Simulation summary

At the r²SCAN+rVV10 level, an O dangling bond (backed by two Al) with added H near the interface of amorphous Al2O3 on monolayer WSe2 (1.5 Å into the amorphous Al2O3 from interface 1) (remark: one site in one model; a lower structure may be missing; not checked against measurements) shows a binding energy (positive if bound) relative to interstitial H 4.8 Å into the amorphous Al2O3 (Fermi level at the VBM of monolayer WSe2) of 0.63 eV, a binding energy (positive if bound) relative to interstitial H 4.8 Å into the amorphous Al2O3 (Fermi level at mid-gap of monolayer WSe2) of 0.63 eV and a binding energy (positive if bound) relative to interstitial H 4.8 Å into the amorphous Al2O3 (Fermi level at the CBM of monolayer WSe2) of 0.40 eV.